Computed values

| compound | space group | case | method | ΔE_sub [eV] |
|---|---|---|---|---|
| LaAg6Al2 | P4/mmm | Ge substitutional on Al (Ge(Al)), sublattice concentration 1/8 | PET-OMat-S (machine-learned potential) | -0.37 |
| La4NiGa3 | Pmm2 | Y substitutional on La (Y(La)) (9-fold site), sublattice concentration 1/16 | DFT (r2SCAN) | -0.14 |
| rock salt SnSe | Fm-3m | Pb substitutional on Sn (Pb(Sn)), sublattice concentration 1/16 | DFT (r2SCAN) | -0.47 |
| HfZr3P4 | Pm-3m | Sb substitutional on P (Sb(P)) (next to 2 Hf and 4 Zr), sublattice concentration 1/16 | DFT (PBEsol) | 2.12 |